Rh2CuGe (Fm-3m) by rMS-RPBEl => cell volume per atom 13.1 Å³/atom
Ba2IrO4 (I4/mmm), biaxially strained by -1% in the (110) plane by PBEsol => min. optical phonon freq. at Γ (imag. as negative) 94.36 cm^-1
NbPt2 (Immm), +4.5% shear, axes [100] and [001] by HSE06 => density of states within about 0.2 eV of the Fermi energy 0.414 states/eV per atom, average Fermi velocity 7.953 10⁵ m/s, total energy per atom referenced to zero strain 8.134 meV per atom, τ 3.625 GPa
Ti3RuRh2 (P4/mmm) by HSE06 => min. optical phonon freq. at Γ (imag. as negative) 100.3 cm^-1